At the PBE+D3(BJ) level, the (111) L12 LiAl3 surface (16.3 Å thin film) (remark: doubtful) shows a N(E) within ~0.2 eV of EF of 0.419 states/eV per atom.

At the PBE level, the (100) TiTaGe2Si2 surface [No. 5] (4.3 Å thin film) shows a N(E) within ~0.2 eV of EF of 0.464 states/eV per atom.

At the r2SCAN level, the (10-10) ThRhAl surface [No. 189] (12.3 Å thin film) shows a N(E) within ~0.2 eV of EF of 0.633 states/eV per atom.

At the PBEsol level, the (110) surface of WGeSi [P4/mmm] (9.2 Å film) (remark: doubtful) shows a N(E) within ~0.2 eV of EF of 0.518 states/eV per atom.

At the LDA level, a (001)-cut slab of tungsten silicide (WSi2) (≈8-Å-thick layer) shows a N(E) within ~0.2 eV of EF of 0.636 states/eV per atom.

According to PBE, SnPb2SiCGe3 [No. 38] has a N(E) within ~0.2 eV of EF of 0.133 states/eV per atom.

According to r2SCAN+D3(BJ), a nanosheet of NbSnS3Se [No. 8] (2 layers thick) has a N(E) within ~0.2 eV of EF of 0.169 states/eV per atom.

According to PBE, the (110) surface of TiRu2Al [P4/mmm] (10.7 Å film) has a N(E) within ~0.2 eV of EF of 0.672 states/eV per atom.

At the vdW-DF-cx level, a sheet of WMoVS6 [Cm] (2 layers) shows a N(E) within ~0.2 eV of EF of 0.426 states/eV per atom.

At the LDA level, ordered ZrSi0.5Ge0.5 [No. 11] shows a N(E) within ~0.2 eV of EF of 0.262 states/eV per atom.

According to r2SCAN, TaAl [P-6m2] has a N(E) within ~0.2 eV of EF of 0.442 states/eV per atom and a Fermi velocity averaged over the Fermi surface of 6.148 10⁵ m/s.

According to PW91, the (100) rutile vanadium(IV) oxide surface (4.5 Å thin film) has a N(E) within ~0.2 eV of EF of 0.375 states/eV per atom, a spin polarisation near the Fermi level of 99.93 % and a maximum spin magnetic moment on a single atom of 1.031 μB.